Calculated properties

We ran HSE06 on Pb2S3SeZn2 [P3m1] and found that its energy of formation is -0.60 eV per atom.
When CsIrSe2 [R3m] is calculated with PBEsol, the calculated band gap is 1.00 eV.
We ran r²SCAN on ordered Hg0.8Mg0.2S [R3m] (remark: doubtful: the gap is so narrow that the bands may be inverted) and found that its mean electron mass is 0.04 electron masses.
We ran PET-OMAD-S (machine-learned potential) on AlGaSc6Si4 [C2/m] (-1.6% biaxial strain parallel to (001)) and found that its energy relative to the unstrained cell is 7.253 meV/atom and its mean in-plane stress, positive in tension is -4.090 GPa.
We ran MS1 on InYZr [P63/mmc] and found that its energy of formation is -0.31 eV per atom.
We ran r²SCAN on LaNbO8Si2 [I-4] and found that its hole mass (harmonic mean over directions) is 1.208 m_e.
When As2LaNiPd [I-4m2] (+1.5% biaxial strain parallel to (110)) is calculated with PBEsol, the strain normal to the (110) plane is -1.537 %.
We ran PBEsol on AuRbS2 [Pmmm] and found that its energy of formation is -0.58 eV per atom.
We ran PBE0 on Ba2TiSnS6 [R-3] and found that its calculated band gap is 1.67 eV.
We ran PBEsol on OZn (under +6.75% shear between [0001] and [1-100]) and found that its energy relative to the unstrained cell is 5.983 meV/atom and its shear stress is 2.388 GPa.
We ran PBEsol on TaAu5 [C2/m] and found that its elastic Debye temperature is 180.1 K.
We ran PBEsol on LaZn2GaAl [Imm2] and found that its resistivity at 300 K is 18.3 μΩ cm.